r²SCAN+rVV10 gives Sc2BrCl3 (space group C2/m) a mean Bader charge on scandium atoms of 1.58 e, a mean Bader charge on bromine atoms of -0.72 e and a mean Bader charge on chlorine atoms of -0.81 e.